Simulation summary

According to LDA, the (10-10) surface of ScRuIn in P-62m (17.5 Å film) has a work function of 4.17 eV.
According to PBEsol, BaPtZn in P63/mmc has a bulk modulus of 60 GPa.